DFT results

CuGaBrCl3 (P1) / r²SCAN+rVV10 / theoretical least direct gap: 2.30 eV
FeGaGe (Fddd) / r2SCAN / plasma frequency: 4.11 eV / rms Fermi velocity: 4.42 ×10⁵ m/s / resistivity times mean free path: 15.3 ×10⁻¹⁶ Ω m² / lowest plasma frequency: 3.81 eV / highest plasma frequency: 4.64 eV / resistivity times mean free path along best axis: 12.8 ×10⁻¹⁶ Ω m²
Ca3Zn6Ga5 (Pmmn) / r2SCAN / volume: 18.4 Å³ per atom
CH6F6N3P (R-3m) / r²SCAN+rVV10 / distance to the next valence band: 0.00 eV
Y3TiO5(OH)3 (P2_1/m) / r2SCAN / mean Bader basin volume (Y): 12.3 Å³ / mean Bader basin volume (Ti): 7.5 Å³ / mean Bader basin volume (O): 14.1 Å³ / mean Bader basin volume (H): 2.1 Å³
ScZr12Zn3 (P4/mmm) / r2SCAN (remark: metallic, and in good metals electrons carry most of the heat) / bulk over shear modulus: 2.08 / longitudinal sound speed: 4.81 km/s / transverse sound speed: 2.60 km/s / mean sound speed: 2.91 km/s / Debye temperature: 312 K / minimum lattice thermal conductivity: 0.73 W/(m K)
K2ScHBr6 (P-1) / r²SCAN+rVV10 shifted to the HSE06 gap / refractive index at 589 nm (at 37° from a): 1.77 / refractive index at 589 nm (at 27° from c): 1.81 / refractive index at 589 nm (at 55° from b): 1.95
La4Cu5As8 (Amm2) / r2SCAN / volume: 20.1 Å³ per atom
Ba2Ir2Si2B (C2/m) / r2SCAN / elastic constant (C44): 35.5 GPa / elastic constant (C55): 29.6 GPa / elastic constant (C66): 29.0 GPa / elastic constant (C15): 2.3 GPa / elastic constant (C25): 7.2 GPa / elastic constant (C35): -9.8 GPa
C18H8N5S2 (P2_1/m) / r²SCAN+rVV10 / magnetisation: 0.011 T / spin polarisation at Fermi level: 45 %
Ca2SnAs2 (P4/mbm) / r²SCAN+rVV10 / interband ε2 (0.5 eV): 50 / interband ε2 (0.75 eV): 46 / interband ε2 (1 eV): 21 / interband ε2 (1.25 eV): 16 / interband ε2 (1.5 eV): 12 / interband ε2 (2 eV): 16
GdRh5 (P6/mmm) / r2SCAN / site moments (Gd): 7.04 μB
W3PdB3 (Cmcm) / r2SCAN / formation energy: -0.25 eV per atom
CaAg2In (P63/mmc) / r2SCAN / mean Bader basin volume (Ca): 14.3 Å³ / mean Bader basin volume (Ag): 25.1 Å³ / mean Bader basin volume (In): 26.4 Å³
ZrFe5Si3 (P4/mmm) / r2SCAN / field gradient Vzz (Zr): 0.70 ×10²¹ V/m² / field gradient's asymmetry (Zr): 0.00 / quadrupole coupling size (Zr): 2.98 MHz / highest NQR line (Zr): 0.894 MHz
InCrWO6 (P-31c) / r²SCAN+U shifted to the HSE06 gap / onset of direct absorption at 1 per μm: 3.29 eV / theoretical onset above band gap: 0.14 eV / onset of direct absorption at 10 per μm: 4.05 eV / direct absorption at 589 nm: 0.00 per μm / efficiency of an ideal solar cell 0.5 μm thick by direct absorption: 2.2 %